DFT results

crystal & symmetry & case & functional & calculated widest gap near the Fermi level [eV] & calculated gap between filled and empty levels [eV] \\
\hline
MgHg2STe2 & Cm & - & DD-r2SCANH & 0.927 & 0.927 \\
Sr2SnS3Se & Ama2 & neutral H interstitial, 28-atom cell & r2SCAN+D3(BJ)-ATM & 1.280 & 0.552 \\